Calculated properties

compound, theory, remark, highest optical phonon frequency at Γ [cm-1]
L21 InMnPd2, hybrid DFT (HSE06), without LO-TO splitting, 181